Calculated properties

3-hexyne adsorbed on Si(100)-(2×1), with one OH and one H on each dimer, and every OH on the same side of the row, coverage 0.85 per nm², intact
functional: RPBE-D3//r2SCAN+rVV10
remark: not checked against measurements; at best metastable, as a reacted form is lower in r2SCAN+rVV10
E_slab+ads − E_slab − E_ads,free: -0.60 eV

MoO2Cl adsorbed on O-precovered Mo(110) with 8.0 O atoms per nm², 1.12 nm² cell
functional: r2SCAN+rVV10//rev-vdW-DF2
remark: the same calculation in rev-vdW-DF2 missed its lab check on clean surfaces; the layer rearranges into a higher form than its reference, and a lower one may exist
chemisorption or physisorption energy (negative if bound): -4.53 eV

Cr(CO)6 on the 0.25 ML hcp-O (2×2) precovered Ru(0001) surface, coverage 0.99 per nm², intact
functional: rev-vdW-DF2
remark: not checked against measurements; at best metastable, as a reacted form is lower in r2SCAN+rVV10
E_slab+ads − E_slab − E_ads,free: -2.61 eV

PH3 on the dehydroxylated, siloxane-bridged α-quartz SiO2(0001) surface, coverage 0.70 per nm², intact
functional: HSE06-D3//r2SCAN+rVV10
remark: not checked against measurements
E_slab+ads − E_slab − E_ads,free: -0.23 eV

BMe3 adsorbed on amorphous Al2O3 with 7.2 OH per nm², coverage 0.90 per nm², intact
functional: HSE06-D3//r2SCAN+rVV10
remark: not checked against measurements; one small patch, and a learned potential made the glass; the surface is metastable, as it has a lower form
E_slab+ads − E_slab − E_ads,free: -1.02 eV

benzotriazole adsorbed on a free monolayer of MoS2, coverage 0.72 per nm², intact
functional: RPBE-D3//r2SCAN+rVV10
remark: not checked against measurements
E_slab+ads − E_slab − E_ads,free: -0.65 eV

Hf(NEtMe)4 adsorbed on hydroxylated monoclinic HfO2(-111), with 2.3 terminal OH and 2.3 bridging OH per nm², coverage 0.76 per nm², intact
functional: rev-vdW-DF2//r2SCAN+rVV10
remark: not checked against measurements
E_slab+ads − E_slab − E_ads,free: -1.77 eV

Mo(C6H6)2 adsorbed on β-Si3N4(0001) with 6.0 F and 6.0 NH per nm², coverage 0.67 per nm², intact
functional: HSE06-D3//r2SCAN+rVV10
remark: not checked against measurements
E_slab+ads − E_slab − E_ads,free: -0.60 eV

SiBrI3 adsorbed on Si-terminated tetragonal WSi2(112)
functional: r2SCAN+rVV10//rev-vdW-DF2
remark: the same calculation in rev-vdW-DF2 missed its lab check; an adsorbate has partly split; some starts fell apart, so it may be short-lived
chemisorption or physisorption energy (negative if bound): -2.09 eV
reaction energy of formation from gaseous HBr, SiH4, HI and H2: -4.93 eV

iPrOH adsorbed on hydroxylated anatase TiO2(001), with 4.7 terminal OH per nm², coverage 0.78 per nm², intact
functional: r2SCAN+rVV10
remark: not checked against measurements; the real surface's reconstruction is left out
E_slab+ads − E_slab − E_ads,free: -0.94 eV

SiH3I adsorbed on Si-terminated PtSi(011) (axes b < a < c)
functional: rev-vdW-DF2
remark: this method missed its lab check
chemisorption or physisorption energy (negative if bound): -0.47 eV
E_form (ref. SiH4(g), HI(g), H2(g)): -1.13 eV